(010) marcasite FeTe₂ surface in Pnnm, No. 58, slab thickness = 12.3 Å | MACE-MPA-0 (machine-learned potential) | surface energy γ: 0.54 J m-2